Calculated properties

## Zr6InC (R-3), (11-20) surface, 4.3 Å film
DFT-r2SCAN results
surface energy: 1.70 J/m2

## Hg2ZnTe3 (Cc), (010) surface, 6.8 Å film
DFT-HSE06 results
calculated smallest direct gap: 1.685 eV

## Rb₂GeCl₄Br₂ (I4/mmm), neutral V(Cl) center, 36-atom cell
DFT-r2SCAN results
mean outward shift of the defect site's first shell of neighbours: 0.122 Å
largest shift of a host atom: 0.162 Å

## trigonal Bi₂Cs₃Br₉, I(Br) center (next to 1 Bi), 1 in 18
PET-OMat-S (machine-learned potential) results
substitution energy: 0.43 eV

## CrWMo₂Ta₂N₆ (Cm)
DFT-PBEsol results
volume: 9.8 Å³/atom

## Mg₃Ca₄ (R3̄), neutral Caᵢ center, 28-atom cell
DFT-PBEsol results
density of states within about 0.4 eV of the Fermi level: 0.899 states/eV per atom

## BiSb₃S₂Se₂Te₂ (Cm)
SevenNet-0 (machine-learned potential) results
remark: doubtful: it includes the strain energy of another functional's geometry
formation energy: -0.25 eV/atom

## Co₂B (I4/mcm), Be(Co) center, 1 in 16
SevenNet-l3i5 (machine-learned potential) results
substitution energy: -0.07 eV

## Nb4NiInC2 (P-6m2), (11-20) surface, 7.8 Å film
r2SCAN+rVV10 results
surface energy: 2.71 J/m2

## PdNbSi(110) (Pnma), 6.5 Å film
DFT-PBEsol results
density of states within about 0.2 eV of the Fermi level: 0.740 states/eV per atom

## Al₂Ga₆P₃As₅ (Pm), neutral V(As) center (site 2 of 5), 32-atom cell
r2SCAN+D3(BJ) results
calculated gap between filled and empty levels: 0.000 eV

## WNb₄Se₁₀ (Cm), neutral V(Nb) center (site 4 of 4), 45-atom cell, from the pure elements
rVV10 results
remark: doubtful: it relaxed to a cell whose proportions differ from the given one's by over 8%
formation energy: 4.07 eV

## ScInO (R-3m), (10-11) surface, 11.8 Å film
DFT-r2SCAN results
surface energy: 0.82 J/m2

## Cr₂SbTe₆ (P3̄1m)
DFT-HSE06 results
remark: not the ground state
magnetic moment: 0.55 μB/atom

## chalcopyrite-type CuPN₂, Se(N) center, 1 in 20
r2SCAN+rVV10 results
substitution energy: 4.32 eV

## Co₂RhRb₂S₄ (Fmmm)
DFT-PBEsol results
electron effective mass: 1.56 m_e

## NiRh₈ (I4/mmm)
DFT-PBEsol results
remark: without LO-TO splitting
highest zone-center phonon: 237 cm-1

## EuZn2Sn2 (P4/nmm), (100) surface, 4.5 Å film
DFT-PBEsol results
surface energy: 0.71 J/m2

## CuNiLaCa(010) (Amm2), 7.9 Å film
DFT-HSE06 results
remark: doubtful: it includes the strain energy of another functional's geometry
surface energy: 0.87 J/m2

## FeAsSe (P21/c)
DFT-r2SCAN results
formation energy: -0.22 eV/atom

## TaHfSe₂Te₂ (Cm), freestanding sheet, 1 layer
DFT-r2SCAN results
density of states within about 0.2 eV of the Fermi level: 0.446 states/eV per atom

## Pt₂LaSrP₂ (P3̄m1), neutral V(La) center, 24-atom cell
DFT-PBEsol results
density of states within about 0.4 eV of the Fermi level: 0.612 states/eV per atom

## MgGeSb₂(112̄0) (P3m1), 4.4 Å film
DFT-r2SCAN results
surface energy: 0.30 J/m2

## HfTaGe (P4/nmm), (001) surface, 14.8 Å film
DFT-PBEsol results
work function: 3.10 eV

## TaAuAl (P4/nmm), (100) surface, 8.5 Å film
DFT-PBEsol results
work function: 4.16 eV

## AlGa₃Ba(100) (I4mm), 13.6 Å film
r2SCAN+SOC results
remark: doubtful
density of states within about 0.2 eV of the Fermi level: 0.426 states/eV per atom

## Y6Al2O (Fm-3m), (111) surface, 16.4 Å film
DFT-HSE06 results
remark: doubtful: it includes the strain energy of another functional's geometry
surface energy: 1.11 J/m2

## PdLaMg(101̄0) (P6̄2m), 19.8 Å film
DFT-HSE06 results
remark: doubtful: it includes the strain energy of another functional's geometry
surface energy: 1.01 J/m2

## SrCaZn2As3 (P-1)
DFT-HSE06 results
calculated widest gap near the Fermi level: 0.845 eV
calculated gap between filled and empty levels: 0.845 eV

## Hf₄SSe₆Te (Cm), neutral Te(Se) center (site 4 of 6), 36-atom cell
r2SCAN+D3(BJ) results
calculated widest gap near the Fermi level: 0.384 eV
calculated gap between filled and empty levels: 0.384 eV

## Sc6Ru5Fe (C2/m), Os substituting for Ru (site 1 of 3), 1 in 10
DFT-r2SCAN results
remark: doubtful: the cells may be in different spin or electronic states, so their differences needn't come from the stated change
lattice constant a: 7.869 Å
lattice constant b: 13.62 Å
lattice constant c: 4.489 Å

## Al₂CuCoRh₂Ti₂ (P4̄m2), Ir(Co) center, 1 in 4
DFT-r2SCAN results
lattice constant a: 4.259 Å
lattice constant c: 6.035 Å
mean distance from the doped site to its 8 nearest neighbours: 2.637 Å
change in volume per atom: 0.753 %